DFT results

At the HISS level, Ti3Ta2Ru4Co (P4mm) shows a computed VBM–CBM gap of 0.0 eV. According to mBEEF, Mg$_{Si}^{0}$ in magnesium silicide Mg$_{2}$Si (P4/nmm, No. 129) (supercell size: 24 atoms, chemical potential limit: Mg-rich) (remark: doubtful: it includes the strain energy of another functional's geometry) has an E$_{f}$ of 1.2 eV.